Cu1 Ni1 Sc1 Sn1 [F$\bar{4}$3m, cubic] | r²SCAN | volume 16 Å³ per atom
Bi$_{2}$O$_{2}$Se (bismuth oxyselenide) [C2/c, monoclinic], (100) surface plane, 4.1 Å film | r²SCAN+D4 | ionisation energy 4.7 eV [lab value: Bi2O2Se (I4/mmm): ionisation energy 5.1 eV (n-type, valence band level)]
Cd5Hg7S12 [Pm] | HSEsol | calculated energy gap 1.0 eV
Nb2TiMoC4 [I-4m2], neutral Nb-on-Ti antisite, 32-atom cell, from the pure elements | PBEsol | defect formation energy 0.8 eV
β-trisilicon tetranitride [P6$_{3}$/m, hexagonal], niobium replacing silicon (NbSi), 8.33% Nb | r²SCAN | net spin magnetic moment per cell 1 Bohr magnetons
Al3 As2 Sb1 [P6$_{3}$mc, hexagonal] | LDA | calculated largest gap near E$_{F}$ 0.620 eV | calculated HOMO-LUMO gap 0.620 eV
Mo1 N3 Y1 [Ama2, orthorhombic] | PET-OMat-S (machine-learned potential) (remark: without LO-TO splitting) | highest Γ-point phonon frequency 894 1/cm
Pt5 Zr3 [P4/mmm, tetragonal], yttrium replacing zirconium (YZr) (14-fold site), 1 in 12 | r²SCAN+rVV10 (remark: doubtful) | substitutional energy 0.2 eV